Computed values

Calculations on the (110) surface of TiMoN in I4₁md (film thickness 7.4 Å) with PBE yield a calculated Eg of 0.00 eV.

Calculations on the (112̄0) surface of PbSn₂Se₃ in P3̄m1 (film thickness 4.2 Å) with PBEsol yield a calculated Eg of 1.20 eV.

With SCAN, we obtain for the (001) surface of TaNb₂C₃ in I4/mmm (film thickness 20.2 Å) a calculated Eg of 0.00 eV.

Calculations on Zn₃PbSn₂As₃P₃ in Pmm2 with PBEsol yield a calculated Eg of 0.00 eV.

With PBEsol, we obtain for ScInAl₂O₆ in Cm a calculated Eg of 3.12 eV.

Calculations on TiGeO4 in Cmmm with HSEsol yield a calculated Eg of 2.74 eV.

With BLYP, we obtain for the (101) surface of GeCu₂O₄ in I4̄2m (film thickness 4.1 Å) a calculated Eg of 0.21 eV.

Calculations on GdC₂ in I4/mmm with PBEsol (remark: not the ground state) yield a calculated Eg of 0.00 eV.

Calculations on the (111) surface of LaIn3 in Pm-3m (10.8 Å film) with PBEsol yield a calculated Eg of 0.00 eV. Experiment gives bulk LaIn3 (AuCu3 type, Pm-3m) a band gap of 0 eV (a metal, no gap).

With HSE06@PBE, we obtain for MgZnSSe in P3m1 a calculated Eg of 2.93 eV.

Calculations on Li₂Pd₃SN₈ in R3̄m with r2SCAN yield a calculated Eg of 0.00 eV.

Calculations on the (100) surface of Bi₂O₂Te in I4/mmm (film thickness 3.9 Å) with LDA yield a calculated Eg of 0.81 eV.

With LDA, we obtain for the (0001) surface of Li₂AuP in P6₃/mmc (film thickness 7.8 Å) a calculated Eg of 0.00 eV.

Calculations on the (0001) surface of ScInO₃ in R3̄ (film thickness 14.3 Å) with LDA yield a calculated Eg of 2.82 eV.

Calculations on the (010) surface of beta-Ga₂Se₃ in Cc (film thickness 11.7 Å) with PBE yield a calculated Eg of 1.32 eV. In experiments on bulk Ga2Se3 (β, Cc), the band gap is 1.98 eV (300 K, indirect, optical absorption).

With PBE, we obtain for the (010) surface of HfTiSi₂ in P2₁/m (film thickness 9.2 Å) a calculated Eg of 0.00 eV.